DFT results

crystal, space group, system, experiment, theory, result
aluminum nitride (AlN), Fm-3m, "(110) facet, 4.3-Å-thick slab", -, SCAN, surface formation energy 3.91 J/m2
wurtzite GaN, P63mc, "(10-10) surface, 8.3 Å film", GaN (P63mc): ionisation energy = 7.5 eV (p-type; sum of electron affinity and band gap), DFT (PBEsol), ionization energy 5.74 eV
In8TeSeS6, Cm, -, -, HSE06@PBE, calculated maximum bandgap in the neighbourhood of the Fermi energy 1.797 eV; calculated HOMO-LUMO gap 1.797 eV
MgZnO2, P3m1, "(11-20) surface, 6.5 Å film", -, DFT (PBEsol), surface formation energy 1.23 J/m2